Task: estimate the r2SCAN result for Hf1 La3 Mg3 O12 Ta1 (space group P1).
Answer: E_form -3.42 eV/atom

Task: estimate the r2SCAN result for YBiW2O9 (space group C2/c).
Answer: E_form -2.48 eV/atom

Task: estimate the r2SCAN result for Y2Mg2B2N5Cl (space group R-3m).
Answer: E_form -1.53 eV/atom

Task: estimate the r2SCAN+rVV10 result for Cr1 K1 P1 (space group P4/nmm).
Answer: E_form -0.46 eV/atom